{"compound": "adlayer of CH3O on the Al-terminated (100) surface of RuAl", "system": "in-plane cell area 1.07 nm²", "method": "r2SCAN+rVV10//rev-vdW-DF2", "remark": "not checked against measurements", "coverage-dependent average formation energy per adsorbate, θ = 0.9 nm⁻², relative to CH4, H2O and H2 in the gas phase [eV]": -0.19, "coverage-dependent average formation energy per adsorbate, θ = 2.8 nm⁻², relative to CH4, H2O and H2 in the gas phase [eV]": -0.25, "coverage-dependent average formation energy per adsorbate, θ = 5.6 nm⁻², relative to CH4, H2O and H2 in the gas phase [eV]": -0.21, "coverage-dependent average formation energy per adsorbate, θ = 7.4 nm⁻², relative to CH4, H2O and H2 in the gas phase [eV]": -0.16, "coverage-dependent average formation energy per adsorbate, θ = 8.4 nm⁻², relative to CH4, H2O and H2 in the gas phase [eV]": -0.11, "coverage-dependent average formation energy per adsorbate, θ = 11.2 nm⁻², relative to CH4, H2O and H2 in the gas phase [eV]": 0.23}